Calculated properties

1. ordered Ta₀.₅Nb₀.₅C (space group R3m, No. 160), (11-20) face, 6.2-Å-thick slab: r2SCAN+SOC (remark: doubtful: it includes the strain energy of another functional's geometry) surface formation energy 3.38 J/m²
2. HfPt₂Si₂ (space group I4/mmm, No. 139): PBEsol lowest ω_opt(Γ) (< 0 if imaginary) -69.35 cm⁻¹
3. Ga₄La₃Y (space group P4/mmm, No. 123), neutral La on the Y site, 32 atoms per supercell, pure elements as reference: r2SCAN+SOC (remark: doubtful: it includes the strain energy of another functional's geometry) E_f 0.14 eV
4. Zr4GaSnC2 (space group P-6m2), (11-20) surface, 5.0 Å film: HSE06 (remark: doubtful: it includes the strain energy of another functional's geometry) surface formation energy 2.13 J/m²
5. K2AuBr4 (space group P4/mmm), Rb substituting for K, 1 in 8: WC (remark: doubtful: it includes the strain energy of another functional's geometry) substitution energy -0.09 eV
6. Cd₃HgS₄Se₂Zn₂ (space group P1, No. 1): PET-OMat-S (machine-learned potential) mean atomic volume 25.3 A^3/atom
7. Cs2NaTiBr6, (110) film, about 8 Å thick: PBEsol maximum spin magnetic moment on a single atom 0.858 Bohr magnetons
8. Au₃Rh₂Y₃, thin (10-10)-oriented layer, ~12 Å thick, indexed on the ordered crystal's axes, outermost Rh replaced by Ru: HISS electron work function 3.45 eV